## orthorhombic Al5N3O3 [Pmm2]
r²SCAN results
B0: 134 GPa

## tetragonal FeLi2O4V [I-4m2]
r2SCAN+U results
B0: 142 GPa

## NH4CuF3 [Fdd2]
r2SCAN+U results
B0: 58 GPa

## hexagonal LaPd5 [P6/mmm]
r²SCAN results
B0: 140 GPa

## orthorhombic FeLi2MgO4 [Pmn21]
r2SCAN+U results
B0: 67 GPa

## tetragonal Al2La [I41/amd]
r²SCAN results
B0: 66 GPa
lab value: Al2La (Fd-3m): bulk modulus 69 GPa

## WOs3 [P63/mmc]
r²SCAN results
B0: 399 GPa

## monoclinic MgO5V4 [C2/m]
r2SCAN+U results
B0: 139 GPa